Computed values

cubic CoSi$_2$ (space group Fm$\bar{3}$m), cleavage along a (111) plane doped with O at Si sites, fluorite-type structure, 2.05 O per nm² (1 per 4 primitive surface cells), charge-neutral cell, cleaved between atomic planes 1.53 Å apart, Si-terminated on both sides
functional: r2SCAN
remark: not checked against measurements; r2SCAN probably overstates the clean faces' magnetism
change in unrelaxed cleavage energy per O atom with respect to the pristine crystal: -1.61 eV
peak tensile stress in unrelaxed cleavage: 25.5 GPa
relative shift of the maximum traction from the pure-crystal value: -17.1 %